DFT results

CuSn2As3 in Cc; r²SCAN; Wad on α-Al2O3(0001) (r2SCAN) 0.43 J m⁻²
PZr3 in Pnma, orthorhombic, partner: sapphire(0001), face: (0 0 1); r²SCAN; Wad on α-Al2O3(0001) (r2SCAN) 1.89 J m⁻²; r2SCAN ratio of work of adhesion on sapphire(0001) to work of cohesion 0.49; interface energy γ_int on (0001) sapphire from r²SCAN 1.91 J m⁻²
Ni3Ta2Zn in P63/mmc, hexagonal, partner: sapphire(0001); r²SCAN; Wad on α-Al2O3(0001) (r2SCAN) 2.21 J m⁻²; r2SCAN ratio of work of adhesion on sapphire(0001) to work of cohesion 0.49
O4Pt2Y in I41/a, tetragonal, partner: sapphire(0001); r²SCAN; Wad on α-Al2O3(0001) (r2SCAN) 1.81 J m⁻²; r2SCAN ratio of work of adhesion on sapphire(0001) to work of cohesion 0.51
B3Hf18Mo8 in C2/m, monoclinic, partner: sapphire(0001); r²SCAN; Wad on α-Al2O3(0001) (r2SCAN) 2.13 J m⁻²; r2SCAN ratio of work of adhesion on sapphire(0001) to work of cohesion 0.41
C5Ta6 in C2/m, monoclinic; r²SCAN; Wad on α-Al2O3(0001) (r2SCAN) 0.72 J m⁻²; interface energy γ_int on (0001) sapphire from r²SCAN 3.11 J m⁻²; r2SCAN ratio of work of adhesion on sapphire(0001) to work of cohesion 0.18
TiTaC in P-3m1, partner: sapphire(0001); r²SCAN; Wad on α-Al2O3(0001) (r2SCAN) 1.31 J m⁻²; r2SCAN ratio of work of adhesion on sapphire(0001) to work of cohesion 0.32; interface energy γ_int on (0001) sapphire from r²SCAN 2.60 J m⁻²
ScHfIrZn in F-43m, partner: sapphire(0001); r²SCAN; Wad on α-Al2O3(0001) (r2SCAN) 3.14 J m⁻²
TiFeSb in F-43m, partner: sapphire(0001); r²SCAN; Wad on α-Al2O3(0001) (r2SCAN) 2.16 J m⁻²